Within r²SCAN+rVV10, a gain peak (mostly the O-H stretch of OH bonded to Ga) in the infrared difference spectrum (after less before, reacting groups only, field normal to the surface, 20 cm-1 line width) of the step O-AlCl2* + H2O → O-AlCl(OH)* + HCl (earlier: AlCl3 monomer binds at O-H and loses Cl as HCl) on amorphous InGaZnO4 with 6.9 OH per nm² (1.2 nm² cell) (remark: not checked against measurements; one small patch, and a learned potential made the glass; noisy force constants; the product may have lower forms) is found to have an IR intensity increase ΔI per cell, as one line of the same peak height of 5.0 km/mol.
Within r²SCAN with semicore states, an O atom (bonded to 3 In at 2.02 to 2.13 Å) in amorphous indium zinc oxide with an atomic In:Zn ratio of 2:1 (undefected host, quenched structure no. 7) (remark: such values missed their lab check; a learned potential made the glass) is found to have a NQCC C_Q for ¹⁷O of 4.16 MHz.
Within LAK on r²SCAN geometries, an O atom (bonded to 2 In and 1 Ga; 2.41 Å from the defect) at an O vacancy (charge +2; the missing O was bonded to 2 In and 2 Ga; nearest metals In at 2.0 Å, Ga at 2.3 Å, Ga at 2.4 Å, In at 2.5 Å and In at 3.5 Å) in amorphous indium gallium oxide with an atomic In:Ga ratio of 1:2 (remark: such values missed their lab check; a learned potential made the glass; the sign means little, as η is near 1) is found to have a NQCC C_Q for ¹⁷O of -4.95 MHz.
Vacancy-mediated Ta diffusion in RhAl (Pm-3m) (substituting for Rh, as a complex with a vacant Rh site) was studied in PBEsol on r²SCAN geometries (remark: the same calculation in r2SCAN missed its lab check; an upper bound), where its activation energy for diffusion with a frozen-in vacancy concentration equals 3.46 eV.
Within RPBE//r²SCAN+rVV10, the etch step (*O)SiF3 + HF(g) → *OH + SiF4(g) (HF breaking the last Si-O back bond, with a neighbouring group of the surface as the proton's relay; once the site has reacted with 2 HF) on α-SiO<sub>2</sub> (quartz) (10-10) with 7.6 vicinal Si–OH per nm² (cell area 1.31 nm²) (remark: r2SCAN+rVV10 missed its lab check on barriers; a better way to the gas may need less; a higher saddle may lie on the way; other bonds change too; the saddle covers only a later part of the step) is found to have a ΔE<sub>overall</sub> (maximum of later-state minus earlier-state energy, incl. desorption) of 1.02 eV.
Within HSE06+D3(BJ)//r²SCAN+rVV10, a 4-atom Mg cluster on monolayer MoSe2 (unreacted with the surface) (remark: the same calculation in r2SCAN+rVV10 missed its lab check; a larger cell may hold a lower, longer shape) is found to have an energy of the heaped or upright form relative to the flat-lying form of 0.24 eV.
Within r²SCAN+rVV10//rev-vdW-DF2, cyclic C(O)CHCHCHCHCH adsorbed on the Rh(100) surface (remark: the same calculation in rev-vdW-DF2 missed its lab check) is found to have a formation energy referenced to gas-phase H<sub>2</sub>O, CH<sub>4</sub> and H<sub>2</sub> of 4.95 eV.
the cleavage of the Si–N bond by aqueous H<sub>2</sub>F<sub>3</sub>⁻ in the Si(CH<sub>3</sub>)<sub>2</sub>(NH<sub>2</sub>)-NHSiH<sub>3</sub> cluster model of SiCN (explicit solvation by 3 further H2O, 1 mol dm⁻³ etchant, by an associative mechanism) was studied in r²SCAN-D4/SMD//B3LYP-D4 (remark: this method missed its lab check), where its Gibbs free energy of the third intermediate (adduct) relative to the separated reactants at 25 °C equals -19.8 kJ mol⁻¹ and its Gibbs free energy of the product complex relative to the separated reactants at 25 °C equals -64.1 kJ mol⁻¹.
Within hybrid DFT (HSE06), Si on La's site next to a vacancy of O in hexagonal La2O3 (P-3m1) (charge 0, spin 1/2, on the O site with 4 La at a mean 2.39 Å, about Cs symmetry, nucleus: La with 7 O at 2.33 to 2.77 Å, 3.85 Å from the atom with the most spin, mean of 2 alike) (remark: hardly checked against measurements for such a metal; this charge is never the stable one; the orbital term is left out, and may be large; the isotropic part lacks core polarization) is found to have a ¹³⁹La isotropic hyperfine coupling constant of 16.6 MHz and an anisotropic ¹³⁹La hyperfine coupling constant b (A∥ = a + 2b) of -0.37 MHz.
Within LAK on r²SCAN geometries, a Ga atom (neighbours O at 1.81, 1.82, 1.89 and 1.90 Å; nearest metal In at 2.85 Å; 6.15 Å from the defect) at an O vacancy holding one H (charge 0; as H on metal; the missing O was bonded to 3 Ga; nearest metals Ga at 1.8 Å, Ga at 2.1 Å, Ga at 2.3 Å, Zn at 2.8 Å and Ga at 3.1 Å) in amorphous indium gallium zinc oxide with an atomic ratio of In:Ga:Zn = 1:4:1 (remark: a learned potential made the glass; this form is never the stable one in HSE06) is found to have a s-channel spin population in the atom's projector augmented-wave sphere of 0.008 electrons, a p-orbital spin population in the atom's PAW sphere of 0.006 electrons and a d-orbital spin population in the atom's PAW sphere of 0.000 electrons.
The Ru<sub>Ga</sub> defect in GaP (ground-state structure at each charge state q) was studied in DFT (r2SCAN) (remark: the spin is unsure; not checked against measurements), where its relaxation volume at charge -1, Fermi level at the top of the valence band equals -3.6 Å^3, its V<sub>rel</sub> (q = -1, E<sub>F</sub> = CBM) equals -0.5 Å^3, its strain derivative of the defect formation energy, dE_f/dε, for biaxial tension in the (001) plane, q = -1, E<sub>F</sub> at the VBM equals 22 meV/%, its dE_f/dε for uniaxial stress ∥ [110] (ε > 0 in tension, q = -1, E<sub>F</sub> = E<sub>VBM</sub>, min. over orientations) equals -11 meV/% and its strain coefficient of the formation energy (tension positive) for uniaxial loading along [110] with free lateral relaxation, most positive over orientations, charge -1, Fermi level at E<sub>V</sub> equals 33 meV/%.
Within RPBE//rev-vdW-DF2, *SiH<sub>2</sub>CH<sub>3</sub> decomposition to *CH<sub>3</sub> + *SiH<sub>2</sub> over the Ni/Si-terminated (010) facet of NiSi (lattice constants b < a < c) (remark: a bond is so stretched that an adsorbate may be little more than its pieces) is found to have an intrinsic activation energy of the surface step, from the adsorbed reactant of 0.99 eV.
Within r²SCAN+rVV10 on r²SCAN geometries, the recoil ejection of Si from the surface of bare C54-TiSi2(001) (kick along the outward normal to the Si atom, which has 4 Si-Ti and 3 Si-Si bonds to the surface and is outermost, 1.57 nm² cell at 0 K) (remark: not checked against measurements) is found to have a neutral Si removal energy at frozen geometry of 5.64 eV.
an O vacancy near the interface of ZrO2/SiO2 on Si(001) (0.1 Å into the amorphous ZrO2 from interface 3, the second interface of SiO2 with ZrO2, at a site bonded to 1 Si + 2 Zr) was studied in hybrid DFT (HSE06) (remark: one site in one model; a lower structure may be missing; this method missed its lab check), where its thermodynamic transition level ε(+2/0) relative to the Si valence band maximum equals 0.19 eV, its thermodynamic transition level (+2/0), energy below the conduction band minimum of Si equals 0.94 eV, its ε(+2/0) − E<sub>VBM</sub>, a-ZrO<sub>2</sub> equals 3.48 eV, its trap depth below the conduction band of amorphous ZrO<sub>2</sub>, +2/0 transition equals 1.58 eV, its ε(+2/0) − E<sub>VBM</sub>, a-SiO<sub>2</sub> equals 4.04 eV and its trap depth below the conduction band of amorphous SiO<sub>2</sub>, +2/0 transition equals 3.44 eV.
One impact of a neutral 25 eV Ne atom on monolayer of MoS2 (incident along the normal, on a line that passes 1.44 Å from S at the top and 1.89 Å from S at the top, slab at 0 K) was studied in PBEsol molecular dynamics (remark: not checked against measurements; one trajectory, not a mean), where its final number of broken substrate bonds equals 0.00.
the reaction MoO2I2* → MoOI2* + O* on Mo(321) precovered with 5.4 Al per nm² (1.11 nm² cell) was studied in harmonic transition-state theory on r²SCAN+rVV10//rev-vdW-DF2 (remark: the same calculation in rev-vdW-DF2 missed its lab check on clean surfaces' barriers; it may split as it lands; may be too fast, as any rise to the separated fragments isn't counted), where its log10 of the forward rate constant in s⁻¹ at 200 °C equals 9.4, its log10 of the forward rate constant in s⁻¹ at 300 °C equals 10.0 and its log10 of the forward rate constant in s⁻¹ at 400 °C equals 10.5.
Within harmonic transition-state theory on rev-vdW-DF2, COH(ads) → CO(ads) + H(ads) on the Ir(100) surface (remark: this method missed its lab check on barriers) is found to have a log10 of the forward rate constant in s⁻¹ at 200 °C of 4.9, a log10 of the forward rate constant in s⁻¹ at 300 °C of 6.2, a log10 of the forward rate constant in s⁻¹ at 400 °C of 7.2 and a log10 of the backward rate constant in site⁻¹ s⁻¹ at 300 °C and unit coverages of -2.3.
the reaction HfCpCl3* + SiCl3* → HfCpCl2* + SiCl4* on Si-terminated HfSi(210) (axes b < c < a) was studied in harmonic transition-state theory on r²SCAN+rVV10//rev-vdW-DF2 (remark: the same calculation in rev-vdW-DF2 missed its lab check on barriers), where its log10(k<sub>f</sub>/s⁻¹) at 200 °C, per site at unit coverages equals -5.1, its log10(k<sub>f</sub>/s⁻¹) at 300 °C, per site at unit coverages equals -1.7 and its log10(k<sub>f</sub>/s⁻¹) at 400 °C, per site at unit coverages equals 0.7.
Within optB86b-vdW, a parallel bilayer van der Waals heterostructure of SnS<sub>2</sub> on HfS<sub>2</sub> undergoing interlayer sliding from AbC AbC to AbC BcA (sites labeled bottom to top, uppercase for anions and lowercase for cations, strained to the same lattice parameter) (remark: not checked against measurements) is found to have a maximum interlayer shear stress for sliding out of AbC AbC stacking of 403 MPa.
Within binary-encounter-Bethe (BEB) theory on G0W0 levels//ωB97X-D3(BJ), gaseous GeClI2 (name: chlorodiiodogermyl radical) (remark: not checked against measurements) is found to have a total electron-impact ionization cross section at 70 eV of 17.7 Å², a total electron-impact ionization cross section at 100 eV of 16.2 Å², a total electron-impact ionization cross section at 200 eV of 11.7 Å², a total electron-impact ionization cross section at 500 eV of 6.42 Å² and a total electron-impact ionization cross section at 1000 eV of 3.78 Å².
the reaction Sc(MeCp)* → Sc(cyclo[C(CH2)CHCHCHCH])* + H* on Sc/Si-terminated ScSi(010) (axes c < a < b) was studied in rev-vdW-DF2 (remark: this method puts whole depositions too far uphill), where its reaction energy E<sub>rxn</sub>, non-interacting separate adsorbates equals -0.34 eV.
O2 adsorbed on fluorinated α-Al2O3(1-102), with 8.2 terminal F and 8.2 bridging F per nm² (coverage 0.82 per nm², intact) was studied in r²SCAN+rVV10 (remark: the surface is metastable, as it has a lower form), where its total Bader charge summed over the adsorbate atoms, net of nuclear charge equals 0.00 e, its ΔE<sub>vac</sub> on adsorption equals -0.06 eV and its adsorbate spin magnetic moment from Hirshfeld partitioning (absolute value) equals 1.99 μ_B.
Within DD-PBE0 on HSE06 geometries, the (F<sub>O</sub> + Y<sub>Hf</sub>) complex in HfSiO<sub>4</sub> (I4<sub>1</sub>/amd) (charge -1, spin 1/2, about Cs symmetry, nucleus: Hf with 7 O at 2.10 to 2.23 Å and 1 F at 2.34 Å, 3.3 Å from the atom with the most spin) (remark: this charge is never the stable one) is found to have a spin-up minus spin-down electron count in the atom's Voronoi cell of 0.015 electrons.
Within PBEsol ΔSCF on r²SCAN+rVV10 geometries, a C atom (in C2H6In; bonded to 3 H and In; one of 2 alike) of the adsorbed product of the step N-H* + InMe3 → N-InMe2* + CH4 on TiN(111) with a complete NH monolayer at the would-be N positions (adsorbed at a surface density of 1.08 × 10¹⁴ per cm²) (remark: its lab check passed, but had no case like this; an idealized termination; the product may have lower forms; the hole is probably overscreened in this small cell) is found to have a C 1s core-level binding energy (CLBE, Fermi-level reference, aligned to one measured peak) of 284.58 eV.
The (O<sub>C</sub> + Sn<sub>C</sub>) complex in C (Fd-3m) (ground-state structure at each charge state q) was studied in DD-r²SCAN, where its Ω<sub>rel</sub> at q = 0 equals 17.9 Å^3, its min. slope of formation energy vs. (001) biaxial tensile strain across orientational variants of the defect, charge 0 equals -1098 meV/%, its (dE_f/dε_∥)_max over orientations, (001) biaxial strain, tension positive, q = 0 equals -611 meV/%, its lowest slope of formation energy vs. tensile strain among defect orientations, uniaxial stress along [110], charge 0 equals -639 meV/% and its strain sensitivity of the defect formation energy under [110] uniaxial tensile stress, signed maximum over orientations (q = 0) equals -191 meV/%.
Within rev-vdW-DF2, an ordered monolayer of the thiol C7H8S (R-SH → RS* + H*, R = benzyl, H* on a surface anion) on unmodified AlN (10-10) surface (remark: this kind of calculation missed its lab check) is found to have a molecular areal density of lowest energy per molecule (candidates 2.59, 3.24 and 4.32) of 2.59 molecules/nm².
Within rev-vdW-DF2//r²SCAN+rVV10, acetic acid adsorbed on bare NiO(100) (coverage 0.73 per nm², reacted: split into C2H3O2 (on Ni) and H (on O), 1 O-H bond opened) (remark: not checked against measurements; no Hubbard U; other products may be lower) is found to have an energy change on reactive adsorption of the gas-phase molecule (negative if exothermic) of -1.14 eV.
Within LC-ωPBE-D3(BJ)/SMD//B3LYP-D4, the aqueous cleavage of the Si-O bond of Si(OH)2-O in the ring Si(OH)2O(SiH2O) (a cluster model of strained SiO2) by two HF (extra explicit H2O: 3, etchant: 1 mol/L, preassociated, mechanism: associative) (remark: this method missed its lab check; the change with temperature is unreliable) is found to have a base-10 logarithm of the per-bond Eyring rate in s⁻¹ at 80 °C and a pre-associated etchant concentration of 1 mol L⁻¹ of 6.1.
Within ωB97X-D3(BJ), gaseous TeCl(NHtBu)⁻ (doublet, anion of: (tert-butylamido)chlorotellurium) is found to have a Hirshfeld partial charge on tellurium of -0.07 e, a Hirshfeld partial charge on chlorine of -0.63 e, a Hirshfeld partial charge on the NHC(CH3)3 group of -0.30 e, a Hirshfeld atomic spin population of tellurium of 0.71, a Hirshfeld atomic spin population of chlorine of 0.08 and a Hirshfeld N<sub>α</sub> − N<sub>β</sub> on the tert-butylamido ligand of 0.21.
Within DFT (r2SCAN), the Y<sub>Ga</sub> defect in CuAu-I ordered In<sub>0.5</sub>Ga<sub>0.5</sub>As (ordered phase of the alloy, minimum-energy defect configuration at each q) (remark: not checked against measurements) is found to have an Ω<sub>rel</sub> at q = 0 of 21.3 Å^3, a strain derivative of the formation energy in charge state 0 under tensile biaxial strain in the (001) plane of -118 meV/% and a change in defect formation energy per % tensile strain, uniaxial stress along tetragonal [100], in charge state 0 of -58 meV/%.
Within r²SCAN+rVV10, SrTiO<sub>3</sub>(001) (tetragonal, SrO-terminated), bare before adsorption of 9.9 HCl per nm² (1.21 nm² supercell) (remark: a rebuilt layer, which a real surface needn't reach; from a provisional projection) is found to have an initial-state average ICOHP of the back bonds to O left unbroken, for surface Sr that gains 3 added Cl neighbours of -0.69 eV and a final-state average ICOHP of the unbroken back bonds to O of surface Sr atoms having 3 added Cl neighbours of -0.64 eV.
Within DFT (r2SCAN), an O vacancy with added 2 F near the interface of amorphous La2O3 on amorphous HfO2 (0.5 Å into the amorphous HfO2 from interface 1) (remark: one site in one model; a lower structure may be missing; includes a wider rearrangement of the stack; its depth differs with its charge; not checked against measurements) is found to have a total binding energy with respect to 2 isolated F atoms (positive = stable), with the charge state held at +2 of 8.90 eV and a passivation energy gain relative to 2 free F atoms (positive = bound), for the Fermi level at E<sub>V</sub> in a-La<sub>2</sub>O<sub>3</sub> of 9.20 eV.